{"formula": "L12 FePt3", "sg": "Pm-3m", "case": "Pb substitutional on Pt, site fraction 1/24", "xc": "r²SCAN+rVV10", "remark": "not the ground state", "DOS near E_F (about ±0.4 eV) [states/eV per atom]": 0.766, "degree of spin polarisation around E_F [%]": -41.99, "cell spin magnetic moment [Bohr magnetons]": 37.88, "largest single-site spin moment (m_max) [Bohr magnetons]": 3.614}
{"formula": "HfZr2Cu", "sg": "P4/mmm", "case": "neutral Zr-on-Cu antisite defect, 32-atom supercell", "xc": "HSE06", "DOS near E_F (about ±0.4 eV) [states/eV per atom]": 0.830}
{"formula": "PuOF", "sg": "P4/nmm", "case": "(100) surface, 7.8 Å film", "xc": "r2SCAN", "E_vac − E_VBM [eV]": 2.0}
{"formula": "ordered BiSbS1.5Se1.5", "sg": "Pmc2_1", "case": "atomically thin sheet, 2 ML", "xc": "HISS", "remark": "doubtful", "conduction band minimum below the vacuum level [eV]": 4.3}
{"formula": "Sr2AgGa", "sg": "Amm2", "case": "K substitutional on Sr (next to 4 Ag and 3 Ga), site fraction 1/12", "xc": "r2SCAN", "DOS near E_F (about ±0.4 eV) [states/eV per atom]": 0.723}
{"formula": "Ca2Ni4ZnP3", "sg": "C222", "case": "Se substituting for P (5-fold site), 1 in 9", "xc": "r2SCAN", "a-axis lattice constant [Å]": 5.641, "cell parameter along the b axis [Å]": 5.618, "unit-cell edge length c [Å]": 9.326, "doped-site bond distance d_avg, averaged over the 5 nearest neighbours [Å]": 2.580, "relative change in mean atomic volume [%]": 2.037}
{"formula": "BaIr2Ga9", "sg": "P6/mmm", "case": "Pt substitutional on Ir, site fraction 1/4", "xc": "PBEsol", "DOS near E_F (about ±0.4 eV) [states/eV per atom]": 0.239}
{"formula": "LiCdBO3", "sg": "P-1", "case": "(001)-oriented surface, 11.0 Å thick film", "xc": "HSE06", "computed electronic band gap [eV]": 4.3}
{"formula": "Zn3STe2", "sg": "C222", "case": "neutral Te-on-Zn antisite defect (next to 2 S and 2 Te), 24-atom supercell", "xc": "HSE06", "average outward displacement of the defect's nearest neighbors [Å]": 0.327, "greatest distance moved by any host atom [Å]": 0.850}
{"formula": "Bi2O2Se", "sg": "I4/mmm", "case": "Cd substitutional on Bi, site fraction 1/10", "xc": "PBEsol", "largest single-site spin moment (m_max) [Bohr magnetons]": 0.174}
{"formula": "YSc3Al4N8", "sg": "Cm", "xc": "evGW0@PBEsol", "computed largest energy gap near the Fermi level [eV]": 2.158, "computed energy of the lowest unoccupied state relative to the highest occupied state [eV]": 2.158}
{"formula": "Y3ScC2Se2", "sg": "P3m1", "case": "(11-20) surface, 3.7 Å film", "xc": "HISS", "E_vac − E_VBM [eV]": 4.2}
{"formula": "PdSnSe2", "case": "(11-20) slab, roughly 8 angstroms thick, using the ordered phase's crystallographic axes, outermost tin atoms replaced by iron", "xc": "PBEsol", "E_vac − E_F [eV]": 5.2}
{"formula": "LaTlI", "sg": "P-3m1", "case": "atomically thin sheet, 1 layer thick", "xc": "G0W0+BSE", "remark": "doubtful", "lowest direct exciton binding energy [eV]": 0.346, "spectral position of the lowest-energy bright exciton [eV]": 0.841}
{"formula": "LaRuFeP2", "sg": "I-4m2", "case": "(100)-oriented surface, 7.8 Å thick film", "xc": "PBEsol", "E_surf [J/m²]": 1.8}
{"formula": "ordered Sn0.375Ge0.25Si0.375", "sg": "Pmm2", "xc": "r2SCAN", "a-axis lattice constant [Å]": 4.155, "cell parameter along the b axis [Å]": 4.207, "unit-cell edge length c [Å]": 11.89}